Simulation summary

NiCuAl₂ in P4/mmm, +1% (100) biaxial strain, out-of-plane dimension fixed / GGA-PBEsol / lowest optical phonon frequency at Γ (imaginary shown as negative): 144.5 cm-1
InGaS₃ in R3c / GGA-PBE / lowest optical phonon frequency at Γ (imaginary shown as negative): 54.20 cm-1
Mn₃PtZn₄ in Cmmm / SevenNet-l3i5 (machine-learned potential) / lowest optical phonon frequency at Γ (imaginary shown as negative): 57.88 cm-1
K₂TaSbO₆ in Fm3̄m / r²SCAN / lowest optical phonon frequency at Γ (imaginary shown as negative): 156.6 cm-1
AuNiB in Pmn2₁ / SevenNet-l3i5 (machine-learned potential) (remark: doubtful: it relaxed to a cell whose proportions differ from the given one's by over 8%) / lowest optical phonon frequency at Γ (imaginary shown as negative): 66.03 cm-1
Ga₂InC₂ in I4/mmm / GGA-PBEsol / lowest optical phonon frequency at Γ (imaginary shown as negative): 36.35 cm-1
rutile tin(IV) oxide in P4₂/mnm, +1.6% (001) biaxial strain, out-of-plane dimension fixed / DFT-LDA / lowest optical phonon frequency at Γ (imaginary shown as negative): 118.9 cm-1
Al₃PAs₂ in I4̄m2 / r²SCAN / lowest optical phonon frequency at Γ (imaginary shown as negative): 100.9 cm-1 / average high-frequency dielectric constant: 7.900 / isotropically averaged refractive index n(λ → ∞): 2.811
PbRu₂HfO₆ in P4/mmm / GGA-PBEsol / lowest optical phonon frequency at Γ (imaginary shown as negative): -256.1 cm-1
In₃GaSe₃S in P3m1, 2 GPa / r²SCAN+D3(BJ) / lowest optical phonon frequency at Γ (imaginary shown as negative): 24.20 cm-1
gallium(III) antimonide in P4/mmm / GGA-PBE / lowest optical phonon frequency at Γ (imaginary shown as negative): 26.90 cm-1
Mg₁₄AgSb in P6̄m2 / SevenNet-l3i5 (machine-learned potential) / lowest optical phonon frequency at Γ (imaginary shown as negative): 40.98 cm-1
GaAlNP in P3m1, biaxially strained by +1.6% in the (0001) plane / DFT-LDA / lowest optical phonon frequency at Γ (imaginary shown as negative): 76.09 cm-1
CaTa2O6 in P42/mnm / GGA-PBEsol / lowest optical phonon frequency at Γ (imaginary shown as negative): 49.33 cm-1
Cr₃NbN₄ in P4/mmm / MACE-MPA-0 (machine-learned potential) / lowest optical phonon frequency at Γ (imaginary shown as negative): -108.5 cm-1
cubic SrTiO3 in Pm-3m / DFT-LDA (remark: doubtful) / lowest optical phonon frequency at Γ (imaginary shown as negative): 48.00 cm-1
magnesium tin nitride in R3m, in the MgGeN₂ lattice / DFT-LDA / lowest optical phonon frequency at Γ (imaginary shown as negative): 67.61 cm-1
ScNbSn₄ in I422 / PET-OMat-S (machine-learned potential) / lowest optical phonon frequency at Γ (imaginary shown as negative): 64.30 cm-1
germanium(II) selenide, ultrathin sheet / GGA-PBEsol / lowest optical phonon frequency at Γ (imaginary shown as negative): 70.71 cm-1
lead sulphite in P2₁/m / SevenNet-0 (machine-learned potential) / lowest optical phonon frequency at Γ (imaginary shown as negative): 11.29 cm-1
LiCdBi in F4̄3m / PET-OMat-S (machine-learned potential) / lowest optical phonon frequency at Γ (imaginary shown as negative): 104.6 cm-1
Al₂PAs in P4̄m2 / GGA-PBE / lowest optical phonon frequency at Γ (imaginary shown as negative): 120.7 cm-1
CuAu-type LiBi, 2 GPa / CHGNet 0.3.0 (machine-learned potential) / lowest optical phonon frequency at Γ (imaginary shown as negative): 136.4 cm-1
alpha-ditantalum carbide, biaxially strained by -1% in the (0001) plane / SevenNet-0 (machine-learned potential) / lowest optical phonon frequency at Γ (imaginary shown as negative): 117.8 cm-1
β-Ge3N4 in P63/m / GGA-PBEsol / lowest optical phonon frequency at Γ (imaginary shown as negative): 104.9 cm-1 / average high-frequency dielectric constant: 5.182
InGaNAs in R3m / GGA-PBE / lowest optical phonon frequency at Γ (imaginary shown as negative): 49.90 cm-1
ZrN in P63/mmc, on the lattice of NbN / MACE-MPA-0 (machine-learned potential) / lowest optical phonon frequency at Γ (imaginary shown as negative): 221.2 cm-1
Cu3Au-type TaIr₃, +2.25% (001) biaxial strain, out-of-plane dimension fixed / CHGNet 0.3.0 (machine-learned potential) / lowest optical phonon frequency at Γ (imaginary shown as negative): 12.51 cm-1
Cd₂ZnSSe₂ in I4̄m2 / MACE-MPA-0 (machine-learned potential) / lowest optical phonon frequency at Γ (imaginary shown as negative): 46.29 cm-1
CdHgSSe in R3m, biaxially strained by -2% in the (0001) plane / GGA-PBEsol / lowest optical phonon frequency at Γ (imaginary shown as negative): 26.79 cm-1
CdZnTe₂ in P3m1, biaxially strained by +3% in the (0001) plane / DFT-LDA / lowest optical phonon frequency at Γ (imaginary shown as negative): 35.46 cm-1
RuVNi₂Si₈ in P4/mmm / PET-OMat-S (machine-learned potential) / lowest optical phonon frequency at Γ (imaginary shown as negative): -103.8 cm-1